Simulation summary

| Formula | Symmetry | Theory | Calculated energy band gap [eV] |
|---|---|---|---|
| Ti2V3Cu | R-3m | HSE12 | 0.00 |